DFT results

At the r²SCAN+rVV10//rev-vdW-DF2 level, CHNH* → HCN* + H* on Ru(10-15) (remark: the same calculation in rev-vdW-DF2 missed its lab check) shows a reaction barrier measured from the adsorbed reactant of 1.07 eV. According to r2SCAN, H_i at the 90° Shockley partial in Si (space group No. 227) (Burgers vector 1/6⟨112⟩, line along ⟨110⟩, glide plane (111), core structure: glide set, with the double-period reconstruction, one defect per 15.4 Å of line) (remark: this method missed its lab check) has a binding energy to the dislocation (positive = attractive) at a Fermi level 0.07 eV above the VBM of 0.44 eV and a binding energy to the dislocation (positive = attractive) at a Fermi level 0.59 eV above the VBM of 0.61 eV. At the harmonic transition-state theory on optB88-vdW//rev-vdW-DF2 level, the reaction Al(C2H5)3F* → Al(C2H5)3* + F* on Al/Rh-terminated RhAl(110) (remark: the same calculation in rev-vdW-DF2 missed its lab check on barriers) shows a log10 of the backward rate constant in site⁻¹ s⁻¹ at 300 °C and unit coverages of 10.1. According to HSE06 on r²SCAN+rVV10 geometries, rock-salt AlN doped with 16.7 at.% In (cation basis) (stress-free, one quasi-random Al40In8N48 cell) (remark: the same calculation in r2SCAN+rVV10 missed its lab check) has an energy above the wurtzite phase of 460.1 meV per formula unit. According to r²SCAN-D4//ωB97X-D3(BJ), the gas-phase dissociation InCl2(NH3) → InCl2 + NH3 (remark: not checked against measurements) has a BDE at 0 K of 0.91 eV. At the PBEsol ΔSCF on r²SCAN geometries level, interstitial Hf in monoclinic HfO2 (space group P21/c) (charge 0, atom: O with 4 Hf at 2.08 to 2.30 Å, 3.2 Å from the defect) (remark: such values missed their lab check) shows a ΔE_B(O 1s) relative to the same site in the perfect lattice of -0.34 eV and an O 1s core-level binding energy shift relative to the average over O sites in the perfect crystal of -0.10 eV. At the B3LYP-D4/C-PCM level, the first intermediate in the aqueous cleavage of the Si-N bond of Si(NH2)F2-N(SiH3)2 (a cluster model of silicon nitride) by HF with H3O⁺ (3 further explicit waters, etchant at 1 mol/L, its parts already together, associative path; at this point: adduct) shows a Si(central)–N(leaving) bond length of 1.721 angstrom. According to rev-vdW-DF2, SiHF3* on Mo(111) (remark: this method missed its lab check on binding energies; some starts fell apart, so it may be short-lived) has an adsorption Gibbs free energy ΔG_ads(T, p) at T = 200 °C and p = 10 Pa, harmonic approximation of 0.80 eV, an adsorption Gibbs free energy ΔG_ads(T, p) at T = 300 °C and p = 10 Pa, harmonic approximation of 1.01 eV and an adsorption Gibbs free energy ΔG_ads(T, p) at T = 400 °C and p = 10 Pa, harmonic approximation of 1.23 eV. At the ωB97M-V//ωB97X-D3(BJ) level, gaseous HfCl(OH) (name: chloro(hydroxo)hafnium) shows a hafnium 5d content of the orbital containing the added electron in the relaxed negative ion of 94 %, a fraction of the relaxed anion's excess-electron orbital outside the occupied free-atom shells of 6 % and an rms radius of the anion orbital holding the extra electron after geometry relaxation of 1.6 angstrom. According to r2SCAN, a Zn_Hf center in HfSiO4 (space group No. 141) (in its lowest form at each charge) (remark: not checked against measurements) has a V_rel (q = -2, E_F = VBM) of 2.3 Å³, a V_rel (q = -2, E_F = CBM) of -5.7 Å³, a biaxial strain coefficient of the formation energy ((001) plane, tensile strain positive) in charge state -2, Fermi energy at the valence-band maximum of 26 meV/% and a slope of defect formation energy vs. tensile strain, uniaxial stress along [100], charge -2, Fermi level at the valence band edge of 12 meV/%. At the r²SCAN-D4//ωB97X-D3(BJ) level, the gas-phase ion-pair formation e⁻ + Si(OH)2(OMe)2 → Si(OH)2(OMe)⁺ + OCH3⁻ + e⁻ (remark: not checked against measurements) shows a thermochemical threshold at 0 K of 10.17 eV. According to HISS + one-dimensional multiphonon theory with HSE06 coupling, an Ir_i center in alpha-quartz SiO2 (net spin 2 μB at charge +1 and 1 μB at charge 0, in a metastable form at charge +1) (remark: from an extrapolated curve; other routes probably dominate; depends on where the coupling is taken; such values missed their lab check badly, and real capture can be far faster) has a direct non-radiative multiphonon capture cross-section for electrons at 300 K, defect initially in charge state +1 of 1.1e-20 cm². According to a collision-limit estimate on ωB97M(2)//PBE0-D3(BJ) with Lindemann falloff, the gas-phase reaction Ni(tmeda)Cl2 → NiCl2 + tmeda (tmeda: tetramethylethylenediamine) (remark: not checked against measurements) has an upper bound on the rate constant as log10(k/s⁻¹), 300 °C, 100 Pa N2 of -3.0. At the optB88-vdW on rev-vdW-DF2 geometries level, an ordered monolayer of the thiol C11H24S (R-SH → RS* + H*, R = undecyl, H* on a surface anion) on WO3(001) (monoclinic, clean surface) (1.84 molecules per nm², 1 per cell) (remark: this kind of calculation missed its lab check; such changes were mostly too negative; protons moved, so the layer isn't quite the equation's product) shows a work function shift ΔΦ on coating (vacuum-level step, excluding band bending) of -1.16 eV. At the LAK + Boltzmann transport with a constant mean free path level, gamma-ZrH (space group P42/mmc) (r2SCAN structure) (remark: not checked against measurements) shows an orbital contribution to the transverse MR ratio (3-axis avg., B·λ = 100 T·nm) of 1.3 %, an orbital contribution to the transverse MR ratio (3-axis avg., B·λ = 1000 T·nm) of 40 %, a relative resistivity change from orbital motion in a longitudinal magnetic field, averaged over three axes at Bℓ = 100 T nm of 0.21 % and a relative resistivity change from orbital motion in a longitudinal magnetic field, averaged over three axes at Bℓ = 1000 T nm of 5.6 %. At the B2GP-PLYP-D3(BJ)//ωB97X-D3(BJ) level, the gas-phase dissociative electron attachment e⁻ + GaMe2(SiCl3) → GaMe2⁻ + SiCl3 (remark: not checked against measurements) shows a thermochemical threshold at 0 K of 2.21 eV. According to r2SCAN, the 15 non-hydroxyl O atoms (those within 4 Å of the defect) at an O vacancy holding two H (charge +2; as one H on metal and a hydroxyl; the missing O was bonded to 1 In, 1 Ga and 1 Zn; nearest metals Ga at 2.1 Å, Zn at 2.5 Å, In at 2.7 Å, Zn at 3.3 Å and Ga at 3.5 Å) in a-InGaZnO (In:Ga:Zn = 1:3:6) (remark: not checked against measurements; a learned potential made the glass; without the cell's charged background, about 0.2 eV higher per unit of positive charge) has an average O 1s XPS binding-energy shift (initial-state approximation, referenced to the same atoms without the defect) of 0.20 eV. According to r2SCAN, an O atom (bonded to 1 In, 1 Ga and 1 Zn at 1.89 to 2.10 Å) (the lower in coupling of 2 such) in amorphous In-Ga-Zn oxide (In:Ga:Zn = 3:1:2) (defect-free, quenched sample 5) (remark: such values missed their lab check; a learned potential made the glass) has a ¹⁷O quadrupole coupling C_Q (eQV_zz/h) of -4.24 MHz and an EFG asymmetry parameter η of 0.34. According to RPBE//rev-vdW-DF2, SiIOC(CH3)(CHC(CH3)(O))_ad → acac_ad + SiI_ad on NiSi2(111) (Si termination) (acac: acetylacetonate) (remark: not checked against measurements) has an energy of reaction with all species adsorbed separately of 0.27 eV. According to HSE06-D3(BJ)//r²SCAN+rVV10, the reaction Ga* + F* + Hacac(g) → Ga(acac)* + HF(g) at a top Ga atom (originally bonded to 5 F) on GaF3(01-12) at its fivefold site (2.01 nm² cell) (remark: not checked against measurements) has a ligand uptake energy (negative = exothermic) of -1.16 eV. At the HSE06 on r²SCAN+rVV10 geometries level, the antipolar Pbca phase of HfO2 with uncompensated oxygen vacancies at 1.56% of the oxygen sites (stress-free, Hf32O63 cell) (remark: not checked against measurements) shows a calculated band gap (counting any defect levels) of 2.76 eV. At the r2SCAN level, substitutional N on the Si site with added H near the Al2O3/Si(001) interface (3.5 Å into the Si from interface 1, the upper (001) face of Si against Al2O3) (remark: one site in one model; the passivant doesn't stay bonded at the defect; not checked against measurements) shows an E_b(H) at constant q = 0 (vs. free H atom, E_b > 0 means bound) of 3.05 eV, a binding energy relative to an isolated H atom with the Fermi level at Si midgap (positive = bound) of 3.05 eV and a dissociation energy to release a free H atom with the Fermi level at the CBM of Si (positive if bound) of 2.91 eV. According to r2SCAN, Mo-segregated Ru(0001)/3C-SiC(111) coincidence interface, Si-terminated (one solute atom per 0.76 nm², matched at 4:3 surface cells, rotated by 30°, SiC strained by 1.4% and 1.4%) (remark: this method missed its lab check; an idealized interface, with no sites tried inside the SiC; includes a transfer of charge that parted faces wouldn't have) has a solute-induced change in the work of separation per solute atom in the Rice-Wang model, solute on the SiC side after fracture (negative = embrittling) of 1.91 eV and a solute effect on work of separation, ΔW_sep per unit area, solute on the SiC cleavage surface of 0.40 J m⁻². According to r²SCAN+rVV10, C on S's site beside C on S's site in the same plane in free-standing monolayer 2H-MoS2 has a favoured charge state q for E_F in the middle of the gap of 0.00 e. According to ωB97M-V//ωB97X-D3(BJ), the gas-phase dissociation GaEt2⁻ → GaEt + C2H5⁻ (remark: not checked against measurements) has an E_diss at 0 K of 2.49 eV. At the B2GP-PLYP-D3(BJ)//ωB97X-D3(BJ) level, the Cl⁻ + Ge channel in DEA to gaseous GeCl (remark: not checked against measurements; an atom's spin-orbit lowering may be too small) shows a thermochemical threshold at 0 K of 0.52 eV. According to B2GP-PLYP-D3(BJ)//ωB97X-D3(BJ), gaseous InCl2(NEt2) (name: dichloro(diethylamido)indium) (remark: not checked against measurements; the ion is at best metastable) has an IE_ad of 7.79 eV. According to r2SCAN, the V_B–H_i pair in c-BAs (in its lowest form at each charge) (remark: not checked against measurements) has a defect relaxation volume for q = 0 of 3.5 Å³, a biaxial strain coefficient of the formation energy, (001) plane, tensile strain positive, charge state q = 0 of -47 meV/%, a dE_f/dε for uniaxial stress ∥ [110] (ε > 0 in tension, q = 0, min. over orientations) of -49 meV/% and a maximum ∂E_form/∂ε over orientations, uniaxial tension along [110] with lateral relaxation, charge state 0 of 2 meV/%. According to ωB97M-V//ωB97X-D3(BJ), gaseous CHI2 (name: diiodomethyl radical) (remark: not checked against measurements) has an IP_vert of 7.84 eV, an electron affinity (vertical) of 0.98 eV, an EA_ad of 1.90 eV and a vertical detachment energy of the anion of 2.79 eV. According to r2SCAN, an In atom (bonded to 5 O at 2.00 to 2.30 Å) in amorphous In-Zn oxide (In:Zn = 1:1) (defect-free, quenched sample 1) (remark: such values missed their lab check, which had only other elements; a learned potential made the glass) has a ¹¹⁵In quadrupolar coupling constant C_Q of -293 MHz and an EFG asymmetry parameter η of 0.29. At the PBEsol level, P42/nmc Hf0.5Zr0.5O2 containing 3.12% uncompensated V_O per O site (clamped to the polar phase's (001) plane at 0% biaxial strain, in its own lowest orientation, one quasi-random Hf16Zr16O62 cell) (remark: not checked against measurements) shows a minimum pseudocubic lattice parameter of 5.036 angstrom, an intermediate edge length of the pseudocubic cell of 5.045 angstrom and a pseudocubic long-axis length of 5.238 angstrom. According to r²SCAN+rVV10, the initially bare (100) surface of TiN after replacing 2.8 N per nm² with 3 F each (0.71 nm² cell) (remark: a rebuilt layer, which a real surface needn't reach) has a vacuum level relative to the Fermi level of 3.73 eV and a Δφ vs. the unmodified surface of 0.93 eV.